Simulation summary

When Mo in place of Si at the Σ = 5 (310) symmetric tilt grain boundary (tilt axis [001]) in fluorite NiSi₂ (1 solute atom per 0.92 nm²) is calculated with RPBE (remark: not checked against measurements; the solute relaxes over 1 Å off that site), the segregation energy from its most stable form, off the lattice sites beside an empty Si site, in bulk NiSi2 (negative if bound) (most stable site) is -0.62 eV.
When C on a Si site at the Si-terminated NiSi₂(111)/N-terminated TiN(111) coincidence interface (Si replaced by a solute atom 2.2 Å from the interface, coverage one solute per 0.88 nm², 7 and 12 surface cells matched, relative rotation 10.9°, TiN strained -2.8% and -2.8%) is calculated with r2SCAN (remark: not checked against measurements; an idealized interface, with no sites tried inside the TiN; the solute relaxes over 1 Å off that site), the segregation energy from its most stable form, off the lattice sites beside an empty Si site, in bulk NiSi2 (negative if bound) is -1.42 eV.